Computed values

When the calcium magnesium cobalt oxide CaMg$_{30}$CoO$_{32}$ [P4/mmm] is calculated with r2SCAN+U, the minimum Mg–O interatomic distance is 2.01 Å, the minimum Co–O interatomic distance is 2.12 Å and the minimum Ca–O interatomic distance is 2.22 Å.
We ran DFT (r2SCAN) on Ba$_2$Sr$_3$Ag$_2$ intermetallic [C2/m] and found that its minimum Sr–Ag interatomic distance is 3.31 Å and its minimum Ba–Ag interatomic distance is 3.47 Å.
When Cl1 O8 P2 Pu1 [C2/m] is calculated with DFT (r2SCAN), the minimum P–O interatomic distance is 1.52 Å, the minimum Cl–O interatomic distance is 1.86 Å and the minimum Pu–O interatomic distance is 2.20 Å.
When Ta2FePt9 [P4/mmm] is calculated with DFT (r2SCAN), the minimum Ta–Pt interatomic distance is 2.70 Å, the shortest Pt–Pt bond length is 2.78 Å and the minimum Fe–Pt interatomic distance is 2.80 Å.
When the barium platinum aluminum oxide Ba$_3$PtAl$_{10}$O$_{20}$ [C2/m] is calculated with DFT (r2SCAN), the minimum Al–O interatomic distance is 1.73 Å, the minimum Pt–O interatomic distance is 1.99 Å and the minimum Ba–O interatomic distance is 2.54 Å.
When N1 S1 Y2 [R-3m] is calculated with DFT (r2SCAN), the minimum Y–N interatomic distance is 2.47 Å and the minimum Y–S interatomic distance is 2.77 Å.
We ran DFT (r2SCAN) on Fe3Pd13 [Amm2] and found that its minimum Fe–Pd interatomic distance is 2.60 Å and its shortest Pd–Pd bond length is 2.66 Å.
We ran r2SCAN+rVV10 on C$_{10}$H$_{18}$N$_2$O$_6$Zn$_2$ [P2$_1$/c] and found that its minimum H–O interatomic distance is 0.99 Å, its minimum H–C interatomic distance is 1.09 Å, its minimum C–O interatomic distance is 1.25 Å, its minimum N–C interatomic distance is 1.48 Å and its minimum Zn–O interatomic distance is 1.91 Å.
We ran r2SCAN+U on the sodium cerium copper chloride NaCeCu$_2$Cl$_8$ [P-1] and found that its minimum Cu–Cl interatomic distance is 2.24 Å, its minimum Ce–Cl interatomic distance is 2.59 Å and its minimum Na–Cl interatomic distance is 2.76 Å.
We ran DFT (r2SCAN) on VFe4Al3 [P4/mmm] and found that its minimum V–Fe interatomic distance is 2.43 Å and its minimum Fe–Al interatomic distance is 2.50 Å.
We ran DFT (r2SCAN) on LaCo$_2$Sn$_2$ intermetallic [P4/nmm] and found that its minimum Co–Sn interatomic distance is 2.58 Å and its minimum La–Co interatomic distance is 3.34 Å.
When Be1 Br1 H1 [Cmc2$_1$] is calculated with r2SCAN+rVV10, the minimum Be–H interatomic distance is 1.42 Å and the minimum Be–Br interatomic distance is 2.19 Å.
When Sr5PbP2 [I4/mcm] is calculated with r2SCAN+rVV10, the minimum Sr–P interatomic distance is 2.95 Å and the minimum Sr–Pb interatomic distance is 3.64 Å.
We ran DFT (r2SCAN) on the copper magnesium zinc oxide CuMg$_6$ZnO$_8$ [P4/mmm] and found that its minimum Mg–O interatomic distance is 2.08 Å, its minimum Cu–O interatomic distance is 2.09 Å and its minimum Zn–O interatomic distance is 2.11 Å.
When InThNS2 [P4/nmm] is calculated with DFT (r2SCAN), the minimum Th–N interatomic distance is 2.33 Å and the minimum In–S interatomic distance is 2.38 Å.
We ran DFT (r2SCAN) on ScMgPdIn intermetallic [F-43m] and found that its minimum Mg–In interatomic distance is 2.89 Å, its minimum Sc–Mg interatomic distance is 2.89 Å and its minimum Sc–Pd interatomic distance is 2.89 Å.
When the cesium sodium lanthanum chloride CsNa$_2$LaCl$_6$ [R3] is calculated with r2SCAN+rVV10, the minimum Na–Cl interatomic distance is 2.72 Å, the minimum La–Cl interatomic distance is 2.80 Å and the minimum Cs–Cl interatomic distance is 3.35 Å.
We ran DFT (r2SCAN) on NiPd$_3$Zn intermetallic [C2/m] and found that its shortest Ni–Ni bond length is 2.44 Å, its minimum Ni–Pd interatomic distance is 2.54 Å and its minimum Pd–Zn interatomic distance is 2.58 Å.
We ran DFT (r2SCAN) on ZrPd3 [P63/mmc] and found that its shortest Pd–Pd bond length is 2.78 Å and its minimum Zr–Pd interatomic distance is 2.82 Å.
When the potassium actinium plutonium sulfide K$_3$Ac$_2$PuS$_6$ [C2/m] is calculated with r2SCAN+rVV10, the minimum Pu–S interatomic distance is 2.84 Å, the minimum Ac–S interatomic distance is 2.99 Å and the minimum K–S interatomic distance is 3.20 Å.
We ran r2SCAN+rVV10 on In(O2)F4 [C2/m] and found that its shortest O–O bond length is 1.14 Å and its minimum In–F interatomic distance is 2.18 Å.
We ran DFT (r2SCAN) on the lanthanum cobalt iridium phosphide La$_2$CoIr$_3$P$_4$ [P-4m2] and found that its minimum Ir–P interatomic distance is 2.36 Å, its minimum Co–P interatomic distance is 2.43 Å and its minimum La–P interatomic distance is 3.14 Å.
We ran r2SCAN+rVV10 on C$_6$H$_2$N$_2$S$_2$ [P-1] and found that its minimum C–H interatomic distance is 1.08 Å, its minimum C–N interatomic distance is 1.16 Å, its shortest C–C bond length is 1.34 Å and its minimum C–S interatomic distance is 1.71 Å.
We ran DFT (r2SCAN) on Ru$_2$AlSn intermetallic [P4/mmm] and found that its minimum Ru–Al interatomic distance is 2.68 Å and its minimum Ru–Sn interatomic distance is 2.68 Å.